r²SCAN run on Al2InN3 (P3m1, #156), +1% uniaxial strain along [0001] finished: lattice parameter a = 3.220 Å, unit-cell edge length c = 8.104 Å, density ρ = 4.809 g/cm³, average distance from each atom to its closest neighbor = 1.925 Å, min. N–1NN distance = 1.862 Å, largest N–ligand distance in the first coordination shell = 2.193 Å